bare copper(111), reaction Ru(dmpd)2 → C14H21Ru* + H* (by C-H scission; Ru(dmpd)2 = bis(2,4-dimethylpentadienyl)ruthenium), in-plane cell area 1.48 nm² / r²SCAN+rVV10 / Bader net atomic charge of the reacting Cu at the saddle point: 0.16 e / Bader net atomic charge of the reacting C at the saddle point: -0.14 e / Bader net atomic charge of the reacting H at the saddle point: -0.13 e